Crystal	Symmetry	Case	Functional	Remark	Result
Cd3Se2Te	P3m1, trigonal	biaxially strained by +3% in the (0001) plane	DFT-r2SCAN	-	strain normal to the (0001) plane -2.507 %
ScZnAlO4	R3m, rhombohedral	-	DFT-PBEsol	doubtful	hole mass (harmonic mean over directions) 1.753 m_e
HfTeF2	P4/mmm, tetragonal	biaxially strained by -2% in the (001) plane	DFT-PBEsol	doubtful	lowest optical phonon at the zone centre (negative if imaginary) -114.2 cm⁻¹
AlB3N2P2	P3m1, trigonal	-	rev-vdW-DF2	-	volume 11.6 Å³ per atom
VCoSi	F-43m, cubic	biaxially strained by +3% in the (001) plane	DFT (LDA)	-	energy relative to the unstrained cell 26.45 meV/atom; mean in-plane stress, positive in tension 10.88 GPa
Sc2AlGa3N6	Cm, monoclinic	-	DFT-PBE	-	lowest optical phonon at the zone centre (negative if imaginary) -88.18 cm⁻¹
Pb2ZrSnO6	R3m, rhombohedral	-	SevenNet-0 (machine-learned potential)	-	volume 14.7 Å³ per atom
GeSi2N4	Cc, monoclinic	biaxially strained by -1% in the (001) plane	DFT-PBEsol	doubtful	hole mass (harmonic mean over directions) 1.305 m_e